Calculations on an inhibitor layer of (dimethylamino)trimethylsilane (bound by SiMe3(NMe2) + H* → SiC3H9* + C2H7N) on (-111) facet of monoclinic HfO2 bearing 2.3 terminal and 2.3 bridging hydroxyl (OH) groups per square nanometer (A = 1.31 nm² per cell) with HSE06-D3(BJ)//r²SCAN+rVV10 (remark: r2SCAN+rVV10 missed its lab check on layers' densities and losses) yield a reaction energy per additional molecule on increasing the coverage from 0 to 0.8 nm⁻² of -1.20 eV.